* Ge vacancy defect near the (001) Ge/GeO₂ interface, depth 2.1 Å in Ge (interface 1), site coordinated by 4 Ge: TASK (remark: one site in one model; the defect moves or rebonds away from this site; includes a wider rearrangement of the stack; not converged with the cell's size; the same calculation in HSE06 missed its lab check) trap energy ET − EV for the 0/-1 transition, referenced to the Ge valence band 0.12 eV, trap energy ET − EV for the -1/-2 transition, referenced to the Ge valence band 0.33 eV